| crystal | symmetry | method | formation energy [eV/atom] |
|---|---|---|---|
| Au₄MnS₄ | No. 121 | r²SCAN | -0.02 |
| Ti₂PBi | No. 194 | RPA@r2SCAN | -0.82 |
| Hf₃Bi₂Sb | No. 63 | r²SCAN | -0.38 |
| Fe2Ag3Ge | P63/mmc | SevenNet-l3i5 (machine-learned potential) | 0.53 |
| LaCu₃O₄ | No. 223 | r2SCAN+D3(BJ) | -1.58 |
| NiRuCu₃ | No. 44 | PBEsol | 0.13 |
| InB2NAsP | Pm | SevenNet-0 (machine-learned potential) | -0.15 |
| Li₂Ga₂S₃Te | No. 5 | r²SCAN | -1.07 |
| CaGeSe₂O₈ | No. 166 | r²SCAN | -1.18 |
| Ga2Al5Sb7 | R3m | SevenNet-l3i5 (machine-learned potential) | -0.16 |
| SrPtSbAs | No. 8 | PBEsol | -0.78 |
| BaPb2Ta2O8 | R3m | PBEsol | -2.36 |
| YSc₃Ru₆Ni₂ | No. 160 | r²SCAN | -0.41 |
| KNa₂P | No. 59 | PBEsol | -0.28 |
| Ba₄YSbO₈ | No. 65 | SevenNet-0 (machine-learned potential) | -2.69 |
| Ni5In2Sn | I4/mmm | RPA@r2SCAN | -0.08 |